Computed values

[HSE06 on r2SCAN+rVV10 geometries] Hf-substituted perovskite SrZrO3 (4 Hf on Zr sites per 8 formula units), single SQS, relaxed to zero stress (remark: not checked against measurements): relative energy ΔE referenced to 0.5 perovskite SrZrO3 and 0.5 perovskite SrHfO3 = -0.1 meV per formula unit